Computed values

According to PBEsol, intermetallic Ta7Zn6 [R-3m] has a density of states N(E) averaged over approximately EF ± 0.4 eV of 0.501 states/eV per atom. At the r2SCAN level, Co8Fe4AlSi3 [Pm-3m] (-1.5% biaxial strain in the (001) plane) shows a density of states N(E) averaged over approximately EF ± 0.4 eV of 0.280 states/eV per atom, a spin polarisation in the vicinity of the Fermi level of 11.00 % and a largest atomic spin magnetic moment of 3.043 μB. At the r2SCAN level, Co3RuAg6Cu6 [Pm] shows a density of states N(E) averaged over approximately EF ± 0.4 eV of 0.482 states/eV per atom, a spin polarisation in the vicinity of the Fermi level of -29.99 % and a largest atomic spin magnetic moment of 2.054 μB. At the r2SCAN level, ordered BaIrAl3.5Ga0.5 [P2/m] shows a density of states N(E) averaged over approximately EF ± 0.4 eV of 0.328 states/eV per atom. According to PBEsol, intermetallic Fe3Co4Ni5 [Pmm2] ((001) plane strained biaxially by +1.5%) has a density of states N(E) averaged over approximately EF ± 0.4 eV of 0.929 states/eV per atom, a spin polarisation in the vicinity of the Fermi level of -42.13 %, a largest atomic spin magnetic moment of 2.696 μB, an energy relative to the unstrained structure of 3.896 meV atom⁻¹ and a mean in-plane stress (negative in compression) of 3.853 GPa. At the PBEsol level, intermetallic Ag8In3Sn [R3m] (fixed Cu8In3Sn cell) shows a density of states N(E) averaged over approximately EF ± 0.4 eV of 0.221 states/eV per atom. At the EV93 level, intermetallic Y5ScPt3Pd3 [Imm2] shows a density of states N(E) averaged over approximately EF ± 0.4 eV of 0.631 states/eV per atom. At the LDA level, Ba4BiO6 (barium bismuth oxide) [R-3c] shows a density of states N(E) averaged over approximately EF ± 0.4 eV of 0.234 states/eV per atom. At the HSE06 level, intermetallic WMoRuCo5 [C2] shows a density of states N(E) averaged over approximately EF ± 0.4 eV of 0.482 states/eV per atom. According to PBEsol, Nb4Ru3PtSi8 (niobium ruthenium platinum silicide) [I-42m] has a density of states N(E) averaged over approximately EF ± 0.4 eV of 0.587 states/eV per atom. According to HSE12s, TaNbS4 [P-3m1] (+2% biaxial strain in the (0001) plane) has a density of states N(E) averaged over approximately EF ± 0.4 eV of 0.616 states/eV per atom. At the HISS level, intermetallic AgAuIn4 [P-6m2] (remark: doubtful) shows a density of states N(E) averaged over approximately EF ± 0.4 eV of 0.265 states/eV per atom.